α-cristobalite SiO₂(101) with a single-silanol density of 4.9 nm⁻², reaction O-SiH2(NHtBu)* + NH3 → O-SiH(NH2)(NHtBu)* + H2 (co-reactant's ligand exchange; following O-H* + SiH2(NHtBu)2 → O-SiH2(NHtBu)* + tBuNH2; the grafted Si is bonded to one O of the surface), in-plane supercell area of 1.63 nm² by transition-state theory on HSE06-D3(BJ)//r2SCAN+rVV10 with a CCSD(T) cluster correction (remark: r2SCAN+rVV10 missed its lab check on barriers; a higher saddle may lie on the way) → log10 of the rate constant of crossing the barrier in s⁻¹ (from the adsorbed state, 300 °C) -4.4, log10 of the rate constant of crossing the barrier in s⁻¹ (from the adsorbed state, 400 °C) -2.1